Simulation summary

Li5Ti3Ge2B5O20 [C2]
functional: r²SCAN
crystallographic density Dx: 3.18 g/cm^3
energy relative to competing phases: 48 meV atom⁻¹
cohesive energy per atom: 5.95 eV atom⁻¹

ZrIrBi [F-43m]
functional: HSE
calculated Eg^dir: 1.00 eV

Zr3B4C [R-3m]
functional: r²SCAN
volume per atom: 11.0 Å3/atom

CaAl2Te4 [I-4]
functional: r²SCAN
net magnetic moment μ: 0.00 μB per atom

weberite-type La3TaO7 [Cmcm]
functional: r²SCAN
net magnetic moment μ: 0.00 μB per atom

Mg2PdIn2 [P4mm]
functional: r2SCAN+rVV10
volume per atom: 20.2 Å3/atom

NaLiBi2 [Fm-3m]
functional: r2SCAN+rVV10
net magnetic moment μ: 0.00 μB per atom

Sc2Ni12P7 [P-6]
functional: r²SCAN
spectral bandwidth of optical hyperbolicity: 0.00 eV
chroma C*: 6
L* value: 74
a* value: -1
b* component in CIE L*a*b* color space: 6
lowest of the three principal plasma energies: 1.19 eV

KVTeO6 [C2]
functional: r²SCAN
formation energy: -1.85 eV atom⁻¹

Y2SiI [P6_3/mmc]
functional: r²SCAN
resistivity ρ at 300 K: 37.0 μΩ·cm

LiTl3Bi [I4mm]
functional: r2SCAN+rVV10, from the optical spectrum
conduction-electron plasma energy: 5.72 eV

PbPdSi(P2O7)2 [P21/m]
functional: DD-r2SCANH with spin-orbit coupling
calculated Eg: 5.75 eV

SrGa2Al2 [I4/mmm]
functional: r2SCAN+rVV10
spectral bandwidth of optical hyperbolicity: 0.09 eV
chroma C*: 5
L* value: 81
a* value: -5
b* component in CIE L*a*b* color space: -1
lowest of the three principal plasma energies: 2.87 eV

L12 YIn3
functional: phonons alone in r2SCAN, at 300 K
mean free path of conduction electrons at 300 K with the r2SCAN meta-GGA: 9.6 nm

Pb2(CO3)F2 [Cm]
functional: r2SCAN+rVV10
volume per atom: 15.3 Å3/atom

Dy2CuP2 [P6_3/mmc]
functional: r²SCAN
volume per atom: 19.2 Å3/atom

K6HCl3 [P3m1], compare: mixture
functional: BEEF-vdW
energy of formation ΔEf at the BEEF-vdW level: -1.303 eV atom⁻¹
standard deviation σ_BEEF of the formation energy E_f: 0.122 eV atom⁻¹
spread of ΔE = E − E(competing-phase mixture): 3 meV atom⁻¹
proportion of ensemble members predicting it to be more stable than the competing-phase mixture: 0.0 %

SrMg2Ga2 [I4/mmm]
functional: linear response in r2SCAN
electron-phonon coupling constant λ (r2SCAN): 0.35

Sc2RuIn [Fm-3m]
functional: r²SCAN
crystallographic density Dx: 6.68 g/cm^3
energy relative to competing phases: 142 meV atom⁻¹
cohesive energy per atom: 4.70 eV atom⁻¹
total density of states (TDOS) at EF: 0.53 per eV per atom

Zn2P2Se6 (zinc phosphorus triselenide) [P-1]
functional: HSE
calculated Eg^dir: 2.68 eV

CsCuO2 [Immm]
functional: r2SCAN+rVV10
calculated Eg: 1.24 eV

Ti2CClF [P3m1]
functional: r2SCAN+rVV10
net magnetic moment μ: 0.00 μB per atom

LiCaYIr3 [R3m]
functional: r²SCAN
formation energy: -0.55 eV atom⁻¹

YCuS2 [P3m1]
functional: DD-r2SCANH with spin-orbit coupling
calculated Eg: 2.39 eV